DFT results

When Hf4SeS3Te4 (space group Cm) is calculated with r2SCAN+D3(BJ), the mixing enthalpy with respect to P2/m HfSTe and P2/m HfSeTe is 1.123 meV/atom.
We ran MS1 on Hf4Se3STe4 (space group Cm) (remark: doubtful: it includes the strain energy of another functional's geometry) and found that its mixing enthalpy with respect to P2/m HfSTe and P2/m HfSeTe is 0.107 meV/atom.